First-principles data

aqueous [Co(C6H5O)(H2O)5]⁺, octahedral, quartet, ligand bound by 1 phenolic O; ligand, in any protonation state: phenolate | B3LYP-D4/C-PCM with 12 explicit outer waters | mean bond length from Co to the ligand's phenolic O: 2.036 Å | mean bond length from Co to water: 2.172 Å | number of hydrogen bonds donated to the outer waters: 8 | number of hydrogen bonds accepted from the outer waters: 6